When Sb(La) in A-lanthanum oxide (net spin 0 μB at charge +2 and 1 μB at charge +1, in a metastable form at charge +2) is calculated with HISS (remark: one charge is never the lowest (negative U); such values missed their lab check), the PL FWHM (0 K, electron capture, initial charge +2) is 0.57 eV. We ran HSE06 on Sc on Hf's site next to a vacancy of O in monoclinic HfO2 (space group P21/c) (on the O site with 3 Hf neighbours at a mean 2.08 Å, net spin 1 μB at charge 0 and 0 μB at charge -1, in a metastable form at charge -1) (remark: the host also self-traps holes; such values missed their lab check) and found that its emission bandwidth at 0 K for hole capture by a center of charge -1 is 0.50 eV. We ran HSE06 on the V(O)–Si(Hf) center in HfZrO₄ (HZO) (space group Pc, #7) (on the O site with 2 Hf + 1 Zr neighbours at a mean 2.11 Å, net spin 1 μB at charge -1 and 0 μB at charge -2) (remark: it has rearranged away from the named sites; the host also self-traps holes; such values missed their lab check) and found that its emission bandwidth at 0 K for hole capture by a center of charge -2 is 0.48 eV. When the Sn(Ga)–Mn(Ga) center in hexagonal gallium nitride (net spin 4 μB at charge +1 and 5 μB at charge 0) is calculated with HSE06 (remark: such values missed their lab check), the PL FWHM (0 K, electron capture, initial charge +1) is 0.49 eV and the emission bandwidth at 0 K for hole capture by a center of charge 0 is 0.42 eV.